DFT results

- orthorhombic GeIr₂O₆ [Cmmm]: r2SCAN theoretical band gap 0.00 eV
- hexagonal Y₃O [P6₃22]: r2SCAN net spin moment 0.00 μB/atom
- (001) monoclinic NiAu₂₆HgTl₁₄As₄P₂₄ surface [Pm], slab: large: r2SCAN hydrogen adsorption energy calculated with the r²SCAN functional 0.03 eV, r2SCAN Ead(CO) -1.23 eV, difference in adsorption energy (H minus CO) at the r2SCAN level 1.26 eV
- (112) tetragonal lanthanum aluminium oxide surface [I4/mcm]: r2SCAN surface energy γ 1.67 J m⁻²
- (010) triclinic Zn₈FeGa₃O₉N₃ surface [P1]: r2SCAN non-dissociative H₂ adsorption energy with the r2SCAN functional -0.15 eV
- (100) cubic sodium bismuth disulfide surface [Fd3̄m]: r2SCAN VBM depth below vacuum 5.00 eV
- tetragonal Ir₆BeZnGa₄ [P4mm]: PBEsol theoretical density 15.83 g/cm³, energy relative to competing phases 14 meV per atom, D(EF) 0.16 per eV per atom
- (210) orthorhombic GaAl₃N₄ surface [Pmn2₁]: r2SCAN surface energy γ 2.27 J m⁻²
- TlDyP2Se6 [P21], (001) surface, another cut: r²SCAN+rVV10 surface energy γ 0.32 J m⁻²
- orthorhombic ErBiS₃ [Pnma]: r²SCAN+rVV10 modulus of rigidity 28 GPa, Young's modulus 73 GPa
- monoclinic BiZn₇O₃F₁₃ [P2₁/m]: DD-r²SCANH with spin-orbit coupling theoretical band gap 3.79 eV
- (001) tetragonal SrRuSi surface [P4/nmm]: r2SCAN work function φ 2.62 eV
- orthorhombic gallium sesquitelluride [C222₁], substitutional silicon on the gallium site (Si_Ga): the study of a defect (r²SCAN+rVV10, against HSE06's band edges) defect formation energy at mid-gap under the most favorable growth conditions 0.52 eV
- orthorhombic WNiB₂ [Cmcm]: r2SCAN bulk elastic modulus 329 GPa
- orthorhombic Ta₇PtB₈ [Pmmm]: r2SCAN surface energy of the most stable facet and termination 2.29 J m⁻², top-view Pt coverage of the most stable facet 77 %
- trigonal PbGe₂O₆ [P3̄1m]: r2SCAN modulus of rigidity 98 GPa, Young's modulus 251 GPa
- orthorhombic CaInGaO₄ [Pnma]: r²SCAN+U, scaled to measurement Mn²⁺ luminescence energy from r2SCAN+U 2.20 eV
- orthorhombic GeOsS [P2₁2₁2₁]: r²SCAN+rVV10 theoretical band gap 1.05 eV
- cubic Ca₃InTe₄ [Pm3̄m]: r2SCAN area-weighted mean surface energy from the Wulff construction 0.32 J m⁻², fraction of the Wulff shape covered by the predominant {hkl} family 100 %, flatness of the equilibrium crystal shape 1, elongation ratio of the Wulff shape 1, sphericity (Wulff construction) 0.81, E_form (5 nm NP) -1.422 eV per atom
- rhombohedral CaY₃Ge₃ [R3c]: r2SCAN volume per atom 25.1 Å3/atom
- hexagonal Ta₄ReN₃ [P6̄m2]: r2SCAN theoretical band gap 0.00 eV
- rock salt columbium carbide [Fm3̄m]: the RPA on formation and cohesion (on r²SCAN's orbitals) E_f (RPA) -0.66 eV per atom, cohesive energy E_coh from ACFDT-RPA 7.69 eV per atom; vs observed: formation enthalpy = -138.9 kJ/mol (298 K), cohesive energy = 1570 kJ/mol (B1)
- La4Ir11 [C2/m]: r2SCAN E_form -0.55 eV per atom
- MnTaO3 [R-3]: r2SCAN volume per atom 11.6 Å3/atom
- cubic Pt₆CuTe [Fm3̄m]: r²SCAN+rVV10 E_form 0.03 eV per atom
- orthorhombic LaHfTaO₆ [Pna2₁]: HSE06 theoretical smallest direct band-gap energy Eg,dir 5.76 eV, theoretical density 8.21 g/cm³, energy relative to competing phases -4 meV per atom
- tetragonal NaTi₃Ru₂IrAlBi [I4̄m2]: PBEsol volume per atom 17.7 Å3/atom
- Zr2GePS2 [P-4m2], (001) surface: the study of adsorption in HSE06+D4 (starting from r²SCAN's structures) energy change on hydrogen adsorption using the HSE06 hybrid functional with Grimme's D4 dispersion 0.76 eV, CO adsorption energy (HSE06+D4) -0.47 eV, E_ads(H) − E_ads(CO) (HSE06+D4) 1.23 eV
- (110) monoclinic Li₆TlSn₈Br₂₄ surface [C2]: r2SCAN (remark: perhaps lowered by a distortion) surface energy γ 0.07 J m⁻²
- cubic Mn₆Ge₂B [Fm3̄m]: r2SCAN largest atom-resolved magnetic moment 3.14 μ_B, saturation magnetization 0.00 T, magnitude of the spin polarization at the Fermi level 0.00 %, ferromagnetic stabilization energy relative to the lowest competing magnetic order -51.3 meV per magnetic atom
- tetragonal MgTi₂N₂ [P4/nmm]: r2SCAN bulk elastic modulus 147 GPa
- In8Ga16PN23 [Pm]: HSE06 E_form -0.31 eV per atom